First-principles data

compound; symmetry; case; theory; heat of formation [eV/atom]
orpiment (As₂S₃); P2₁/c; 2D sheet, 1-layer-thick film; r2SCAN+D3(BJ); -0.14